At the PBEsol level, Cs4Fe2S5 (Cm) (remark: not the ground state) shows an average Fe-site bond length (3 nearest neighbors) of 2.139 angstrom.